[SCAN] AlRu2P [P4/mmm, No. 123]: formation energy = -0.66 eV/atom
[DFT (r2SCAN)] Ta2BaK2O7 [I4/mmm, No. 139]: volume = 14.7 Å³/atom